Calculated properties

* Mg-Ag-Bi compound MgAgBi in P4/nmm: PET-OMat-S (machine-learned potential) (remark: without LO-TO splitting) highest optical phonon frequency at Γ 172 cm⁻¹